1. polar Pca2₁ phase of ZrO₂ with 3.12 cat.% V and N on 1.56% of anion sites, stress-free, single Zr₃₁VO₆₃N special quasirandom structure, collective polarization reversal through the Pbcm intermediate with oxygen crossing the cation planes: PBEsol (remark: not checked against measurements) switching barrier 129.4 meV per formula unit, energy of the reversed state relative to the start, with the dopants left in place 0.1 meV per formula unit, spontaneous polarization (half the charge switched along c) 68.8 μC/cm²
2. polar Pca2₁ HfO₂ containing Lu on 6.25% of cation sites together with compensating O-site vacancies on 1.56% of O sites, (001) thin film, in-plane biaxial strain -2%, one Hf₃₀Lu₂O₆₃ quasirandom supercell, homogeneous ferroelectric switching with the path passing through the tetragonal polymorph: r²SCAN (remark: not checked against measurements) switching barrier 65.0 meV per formula unit, energy of the reversed state relative to the start, with the dopants left in place 13.4 meV per formula unit, spontaneous polarization (half the charge switched along c) 53.9 μC/cm²